Calculated properties

rev-vdW-DF2 run on inward diffusion of F on N-terminated ε-TaN (10-11), 1.2 F atoms/nm², from its most stable site on the surface to that up to 2.15 Å deep (remark: not checked against measurements; rough, as the saddle is mainly a motion of other atoms; the saddle leads to a state with a displaced host atom) finished: zero-point correction to the barrier = 0.01 eV, rate prefactor (300 °C) = 1.3e+12 s⁻¹
DD-PBE0 on HSE06 geometries run on monoclinic hafnium oxide [P21/c], tin–tin complex (SnHf–SnHf), charge -1, spin 1/2, about C1 symmetry, nucleus: O with 2 Hf at 2.02 to 2.10 Å and 1 Sn at 2.09 Å, 2.09 Å from the atom with the most spin (remark: this charge is never the stable one) finished: isotropic ¹⁷O hyperfine coupling a = -66.0 MHz, axial ¹⁷O hyperfine coupling b (A∥ = a + 2b) = -9.05 MHz, quadrupole coupling eQVzz/h of ¹⁷O = -2.81 MHz, net spin on the atom (in its Voronoi cell) = 0.060 electrons
PBE0-D3(BJ)/SMD//B3LYP-D4 with no outer waters run on aqueous conversion of [GeF(H2O)2]⁺ (trigonal pyramidal, singlet) to [GeF(H2O)4]⁺ (square pyramidal, singlet), balanced by liquid water (remark: not checked against measurements) finished: standard Gibbs energy change at 25 °C = 19.9 kJ/mol
r2SCAN+rVV10 with HSE06 band edges run on tetragonal MgZnSe2 [P-4m2], cadmium-on-magnesium substitution (CdMg), an ordered alloy, in the growth that favours it most, with chemical potentials relative to the elements of 0 eV for Cd and -1.49 eV for Mg (remark: the defect may not keep this charge in a larger cell; not checked against measurements) finished: formation energy with Fermi level at valence band top (charge +1) = 0.26 eV
PBEsol + Kubo-Greenwood run on orthorhombic TiSi (titanium monosilicide) [Pnma], titanium atoms randomly occupying silicon lattice sites, 3.1 per 100 lattice sites, or 6% of the Si sites, begun with parallel moments, atoms at rest, averaged over directions, two spin channels in parallel (remark: spin mixing could raise it; may be somewhat high, as the method gives the perfect crystal a resistivity too; the host has few or slow carriers, so it may be off severalfold; relaxed without spin) finished: residual resistivity = 157 μΩ cm, residual resistivity per defect concentration = 50 μΩ cm per % of sites
r2SCAN+rVV10 run on hydroxylated tetragonal SrTiO3(001) (SrO termination, reconstructed) with Sr-Sr bridging OH and lattice OH, after replacing 5.0 OH per nm² with F, 1.21 nm² cell (remark: from a provisional projection) finished: mean ICOHP of the intact back bonds to O before the modification (surface Sr bonded to 1 F of the added atoms) = -0.72 eV, mean ICOHP of the intact back bonds to O after the modification (surface Sr bonded to 1 F of the added atoms) = -0.68 eV
ωB97M-V/SMD//B3LYP-D4 run on aqueous-phase Hf–O bond scission by HF + H3O⁺ in the HfO2 model cluster Hf(OH)3-OHf(OH)3, 3 further explicit waters, etchant at 1 mol/L, its parts already together, a path on which the metal first binds the new group (remark: this method missed its lab check; the change with temperature is unreliable; the metal has fewer neighbors than in many solids, so may react far more easily than its film; the metal may hold too few waters; ωB97M-V's barriers on metals are below measured ones; forms with a further bridge, which can be much lower, were left out) finished: Gibbs energy barrier at 80 °C (largest rise from the reactants or any minimum reached first) = 52.1 kJ/mol, log10 of the Eyring rate per bond in s⁻¹ (80 °C, 1 mol/L of preassociated etchant) = 5.2
PBEsol on r2SCAN geometries run on Si substituted at the Zr position in non-crystalline Cu50Zr50, mean over sites (remark: not checked against measurements; a learned potential made the glass; only 1 site gave a value) finished: substitution energy (against bulk Si and bulk Zr) = -0.42 eV
one-shot HSE06 on r2SCAN+rVV10 orbitals and geometries run on freestanding (001)-oriented antipolar Pbca HfO2 thin film with a thickness of 6 cation layers, indexed on a 10.0 × 5.2 × 5.0 Å cell, bare, doped with 2 Al for Hf and 1 O vacancy per 52 Å² cell, dopants in the outermost cation layer (remark: the same calculation in r2SCAN+rVV10 missed its lab check; the doped film is only metastable with the dopants in the middle) finished: segregation energy from the film's middle (negative if favorable) = -1.239 eV per Al
r2SCAN run on HfZrO4 (HZO) [Pc], lanthanum–tantalum complex (LaHf–TaHf), polar orthorhombic phase, Hf and Zr in alternate (001) planes, charge 0 (remark: such values missed their lab check) finished: initial-state O 1s binding-energy shift from the perfect crystal (mean over 2 atoms 3.1 Å from the defect's centre) = -0.23 eV, initial-state O 1s binding-energy shift from the perfect crystal (one atom 3.2 Å from the defect's centre) = 0.20 eV, initial-state O 1s binding-energy shift from the perfect crystal (one atom 3.7 Å from the defect's centre, the lower in value of 2 sorts there) = 0.12 eV, initial-state O 1s binding-energy shift from the perfect crystal (one atom 3.7 Å from the defect's centre, the higher in value of 2 sorts there) = 0.46 eV, initial-state O 1s binding-energy shift from the perfect crystal (one atom 3.9 Å from the defect's centre) = 0.19 eV, initial-state O 1s binding-energy shift from the perfect crystal (one atom 4.0 Å from the defect's centre) = -0.21 eV
RPBE run on a 3-atom Nb cluster on Ta(110), lowest form found, unreacted with the surface (remark: the same calculation in r2SCAN+rVV10 missed its lab check) finished: binding energy per atom against isolated adatoms (positive if bound) = 0.48 eV, energy to detach one atom as an isolated adatom = 0.74 eV, energy per atom relative to the bulk metal = 0.46 eV, binding energy per atom against free atoms (positive if bound) = 5.92 eV
r2SCAN run on amorphous Ga-Zn oxide (Ga:Zn = 2:1), O atom (bonded to 2 Ga and 1 Zn; 3.51 Å from the defect) at an O vacancy (charge +2; the missing O was bonded to 2 Ga and 1 Zn; nearest metals Zn at 2.2 Å, Ga at 2.7 Å, Ga at 3.3 Å, Ga at 3.5 Å and Zn at 3.5 Å) (remark: not checked against measurements; a learned potential made the glass; without the cell's charged background, about 0.2 eV higher per unit of positive charge; with the core hole its sign may differ) finished: initial-state O 1s binding-energy shift (relative to its element's mean in the defect-free film) = 0.56 eV, initial-state O 1s binding-energy shift (relative to the same atom without the defect) = 0.28 eV